DFT results

compound, system, method, remark, result
orthorhombic (Pca2_1) ZrO2(001) ferroelectric capacitor with Au(111) electrodes at zero bias, "8 cation layers thick, fcc Au strained to match the film, abrupt interfaces, single domain, polarization referenced to cubic fluorite", PBEsol on r2SCAN+rVV10 geometries, the same calculation in HSE06 missed its lab check; an electrode reconstructed, electron injection barrier at the electrode from which the polarization points away 2.37 eV; n-type Schottky barrier with polarisation pointing towards the interface 2.54 eV; p-type SBH (polarization away from the interface) 1.53 eV; hole barrier height for polarization directed toward the interface 1.37 eV
amorphous In-Ga-Zn oxide (In:Ga:Zn = 2:1:2), "Ga atom (bonded to 4 O; 3.94 Å from the defect) at an O vacancy holding one H (charge +1; as H on metal; the missing O was bonded to 2 In and 1 Zn; nearest metals In at 2.0 Å, Zn at 2.1 Å, In at 2.1 Å, Zn at 2.9 Å and Ga at 3.6 Å)", r2SCAN, "not checked against measurements; a learned potential made the glass; without the cell's charged background, about 0.2 eV higher per unit of positive charge; with the core hole its sign may differ", initial-state ΔBE(Ga 1s) vs. the Ga mean in the defect-free film -0.02 eV; change in the atom's initial-state Ga 1s binding energy on introducing the defect 0.07 eV